First-principles data

With PET-OMat-S (machine-learned potential), we obtain for La₂Ni₃MnGa₄ (P4̄m2) a V/N of 18.0 A^3/atom.
Calculations on ScPd6Te (P4/mmm) with r2SCAN+SOC yield an E_form of -0.53 eV/atom.
With RPA@r2SCAN, we obtain for Al₂CS (R3̄m) an E_form of -0.65 eV/atom.
With DFT-HSE06, we obtain for CO₂ (carbon dioxide) (C2/m) a CBM effective mass of 1.13 m₀.
Calculations on PtIrGeSi (Pm) (under biaxial strain of +0.75% in the (010) plane) with DFT-r2SCAN yield a cell length a of 5.576 angstrom, a lattice parameter b of 3.579 angstrom, a lattice parameter c of 6.180 angstrom, a mass per unit volume of 13.14 g/cc, an average nearest-neighbor distance ⟨dNN⟩ of 2.440 angstrom and a shortest Pt nearest-neighbour distance of 2.431 angstrom.
Calculations on Mg₂SnTe₄ (I4̄2m) with PET-MAD-S 1.6+D3(BJ) (machine-learned potential) yield a single-crystal elastic constant C44 of 19.54 GPa, a Poisson's ratio (Voigt–Reuss–Hill average) of 0.287, an isotropic aggregate VP of 2.902 km/s, a polycrystalline transverse sound velocity of 1.586 km/s and a Debye characteristic temperature from elastic data of 160.8 K.
Calculations on PtPd₂Zn₆ (C2/m) (under biaxial strain of -1.5% in the (001) plane) with DFT-HSE06 yield a V/N of 14.3 A^3/atom.
Calculations on Cs₂TeCl₂Br₄ (I4/mmm) with DFT-HSE06 yield a V/N of 37.7 A^3/atom.
Calculations on NbCoPtAl (F-43m) with DFT-PBEsol yield a V/N of 14.4 A^3/atom.
As measured, TiCoGe (Fe2P type, hexagonal, P-62m) at ambient pressure has a = 6.222, c = 3.727 Å (X-ray diffraction). With DFT-r2SCAN, we obtain for TiCoGe (P6̄2m) (external pressure of 5 GPa) a cell length a of 6.116 angstrom, a lattice parameter c of 3.661 angstrom, a mass per unit volume of 7.536 g/cc, an average nearest-neighbor distance ⟨dNN⟩ of 2.433 angstrom, a shortest Co nearest-neighbour distance of 2.359 angstrom and a maximum distance from Co to its first-shell neighbors of 2.927 angstrom.
With SevenNet-l3i5 (machine-learned potential), we obtain for NaLiAgF₆ (P3̄1c) a polycrystalline shear modulus in the Voigt-Reuss-Hill approximation of 11.03 GPa, an E_Hill of 29.29 GPa, a single-crystal elastic constant C11 of 52.88 GPa, a single-crystal elastic constant C12 of 31.44 GPa, a single-crystal elastic constant C13 of 20.71 GPa and a single-crystal elastic constant C33 of 27.34 GPa.
Calculations on NbMnPt₄Al₂ (P4/mmm) with DFT-HSE06 (remark: not the ground state) yield a net spin moment of 0.14 μB/atom.